Calculated properties

At the transition-state theory on rev-vdW-DF2//r2SCAN+rVV10 level, the reaction Ru(chd)(CO)3 → Ru(chd)(CO)2* + CO* (Ru(chd)(CO)3 = tricarbonyl(1,3-cyclohexadiene)ruthenium) at a full inhibitor layer of bis(dimethylamino)dimethylsilane (bound by SiMe2(NMe2)2 → SiC6H17N2* + ½ H2; 1.9 per nm²) on bare (0001) face of ruthenium (in-plane cell area 1.57 nm², pressure of the gas 10 Pa) (remark: not checked against measurements; from a constrained structure, not a true saddle; the inhibitors move aside, over an unknown barrier; the rate leaves out the wait in a deeper state, so may be far too fast; the top may be a constrained point on the way into the layer; with estimated vibrations) shows an Ea(from adsorbed state, 250 °C) in the Arrhenius rate law of 1.12 eV, a log10 of the forward rate constant from the adsorbed state (s⁻¹) at 250 °C of 1.3, a log10 of the reverse rate constant in s⁻¹ at 250 °C of -15.6 and a log10 of the reactive sticking probability at 250 °C of -13.2.
According to transition-state theory on ωB97M-V//r2SCAN+rVV10, the reaction Ru(C6H6)(chd·H)* + H2 → RuH(C6H6)(chd·H)* + H* (with that H on an atom that held the fragment, and then RuC12H16 leaves to the gas) on amorphous SiO2 with 4.1 OH per nm², carrying the product of O-H* + Ru(C6H6)(chd) → O-Ru(C6H6)(chd·H)* (in-plane cell area 1.45 nm², pressure of the gas 10 Pa) (remark: not checked against measurements; a lower path may exist; one patch of a glass that a learned potential made; the precursor's own reaction is doubtful; the reference surface relaxed to a lower form; the slab has a lower form; with estimated vibrations) has an Ea(from adsorbed state, 250 °C) in the Arrhenius rate law of 0.75 eV, a log10 of the forward rate constant from the adsorbed state (s⁻¹) at 250 °C of 4.8, a log10 of the reverse rate constant in s⁻¹ at 250 °C of 6.3 and a log10 of the reactive sticking probability at 250 °C of -8.8.
According to transition-state theory on rev-vdW-DF2//r2SCAN+rVV10, the reaction BuSH → SBu* + H* (by S-H scission, on the surface's metal atoms; BuSH = butanethiol) on TiN(100) (clean surface) (in-plane cell area 1.16 nm², pressure of the gas 10 Pa) (remark: this method missed its lab check on sticking probabilities; a structure isn't fully relaxed) has an Ea(from adsorbed state, 250 °C) in the Arrhenius rate law of 0.60 eV, a log10 of the forward rate constant from the adsorbed state (s⁻¹) at 250 °C of 7.6, a log10 of the reverse rate constant in s⁻¹ at 250 °C of 6.0 and a log10 of the reactive sticking probability at 250 °C of -2.0.
According to transition-state theory on rev-vdW-DF2//r2SCAN+rVV10, the reaction Ru(dmbd)(CO)3 → Ru(dmbd)(CO)2* + CO* (Ru(dmbd)(CO)3 = tricarbonyl(2,3-dimethylbutadiene)ruthenium) at a full inhibitor layer of butylphosphonic acid (bound by BuPO3H2 → PC4H10O3* + ½ H2; 5.4 per nm²), less one molecule per cell, on bare Cu(111) (1.48 nm² cell, gas at 10 Pa) (remark: not checked against measurements; a higher saddle may lie on the way; from a constrained structure, not a true saddle; the inhibitors move aside, over an unknown barrier; the reference layer relaxed to a lower form; the top may be a constrained point on the way into the layer; with estimated vibrations) has an Ea(from adsorbed state, 250 °C) in the Arrhenius rate law of 2.70 eV, a log10 of the forward rate constant from the adsorbed state (s⁻¹) at 250 °C of -14.9, a log10 of the reverse rate constant in s⁻¹ at 250 °C of 6.8 and a log10 of the gross forward rate per site in s⁻¹ at 250 °C, not corrected for the reverse reaction of -26.7.
According to transition-state theory on r2SCAN+rVV10, the reaction Zr(NMe2)4 → C8H23N4Zr* + H* (by C-H scission; Zr(NMe2)4 = tetrakis(dimethylamido)zirconium) at a full inhibitor layer of butanethiol (bound by BuSH → C4H9* + S* + ½ H2; 2.7 per nm²) on bare (110) face of tungsten (in-plane cell area 1.48 nm², pressure of the gas 10 Pa) (remark: not checked against measurements; with estimated vibrations) has an Ea(from adsorbed state, 250 °C) in the Arrhenius rate law of 0.22 eV, a log10 of the prefactor of the reaction from the adsorbed state in s⁻¹ at 250 °C of 8.0, a log10 of the forward rate constant from the adsorbed state (s⁻¹) at 250 °C of 5.9, a log10 of the reverse rate constant in s⁻¹ at 250 °C of 10.0 and a log10 of the reactive sticking probability at 250 °C of -8.8.
According to transition-state theory on HSE06-D3(BJ)//r2SCAN+rVV10, the reaction [C4H10O3Si]H* + Hf(NMe2)4 → [C4H10O3Si]Hf(NMe2)3* + HNMe2 (Hf(NMe2)4 = tetrakis(dimethylamido)hafnium) at a full inhibitor layer of butyltrihydroxysilane (bound by Si(nBu)(OH)3 + NH2* → SiC4H11O3* + NH3; 3.4 per nm²), less one molecule per cell, on amorphous Si₃N₄ with surface densities of 4.3 NH₂ and 4.3 NH per nm² (in-plane cell area 1.16 nm², pressure of the gas 10 Pa) (remark: not checked against measurements; an unconfirmed saddle; its edge-sharing tetrahedra may be unusually reactive; one patch of a glass that a learned potential made; the reference layer relaxed to a lower form; the slab has a lower form; with estimated vibrations) has an Ea(from adsorbed state, 250 °C) in the Arrhenius rate law of 0.12 eV, a log10 of the forward rate constant from the adsorbed state (s⁻¹) at 250 °C of 8.4, a log10 of the reverse rate constant in s⁻¹ at 250 °C of 8.1 and a log10 of the reactive sticking probability at 250 °C of -0.1.
At the transition-state theory on r2SCAN+rVV10 level, the reaction O-H* + Hf(NMe2)4 → O-Hf(NMe2)3* + HNMe2 (Hf(NMe2)4 = tetrakis(dimethylamido)hafnium) at a full inhibitor layer of trimethoxy(propyl)silane (bound by Si(nPr)(OMe)3 + H* → SiC5H13O2* + CH4O; 2.5 per nm²) on a-HfO₂ (6.7 OH/nm²) (in-plane cell area 1.19 nm², pressure of the gas 10 Pa) (remark: not checked against measurements; an unconfirmed saddle; one patch of a glass that a learned potential made; with estimated vibrations) shows an Ea(from adsorbed state, 250 °C) in the Arrhenius rate law of 2.43 eV, a log10 of the prefactor of the reaction from the adsorbed state in s⁻¹ at 250 °C of 9.9, a log10 of the forward rate constant from the adsorbed state (s⁻¹) at 250 °C of -13.5, a log10 of the reverse rate constant in s⁻¹ at 250 °C of 4.9 and a log10 of the reactive sticking probability at 250 °C of -27.0.
At the transition-state theory on r2SCAN+rVV10 level, the reaction [CH3S]* + Mo(CO)6 → [CH3S]Mo(CO)5* + CO at a full inhibitor layer of methanethiol (bound by MeSH + OH* → CH3S* + H2O; 4.5 per nm²) on a-Al₂O₃ (7.2 OH/nm²) (in-plane cell area 1.11 nm², pressure of the gas 10 Pa) (remark: not checked against measurements; one patch of a glass that a learned potential made; the slab has a lower form; with estimated vibrations) shows an Ea(from adsorbed state, 250 °C) in the Arrhenius rate law of 1.28 eV, a log10 of the prefactor of the reaction from the adsorbed state in s⁻¹ at 250 °C of 12.9, a log10 of the forward rate constant from the adsorbed state (s⁻¹) at 250 °C of 0.6, a log10 of the reverse rate constant in s⁻¹ at 250 °C of 9.6 and a log10 of the reactive sticking probability at 250 °C of -10.3.
At the transition-state theory on r2SCAN+rVV10 level, the reaction MoO2(acac)2 → MoO(acac)2* + O* (MoO2(acac)2 = bis(acetylacetonato)dioxomolybdenum) at a full inhibitor layer of acetylacetone (enol) (bound by Hacac → C5H7O2* + ½ H2; 3.3 per nm²) on bare Mo(110) (1.54 nm² cell, gas at 10 Pa) (remark: not checked against measurements; from a constrained structure, not a true saddle; the inhibitors move aside, over an unknown barrier; the top may be a constrained point on the way into the layer; with estimated vibrations) shows an Ea(from adsorbed state, 250 °C) in the Arrhenius rate law of 1.19 eV, a log10 of the prefactor of the reaction from the adsorbed state in s⁻¹ at 250 °C of 12.1, a log10 of the forward rate constant from the adsorbed state (s⁻¹) at 250 °C of 0.6, a log10 of the reverse rate constant in s⁻¹ at 250 °C of 5.1 and a log10 of the gross forward rate per site in s⁻¹ at 250 °C, not corrected for the reverse reaction of -6.4.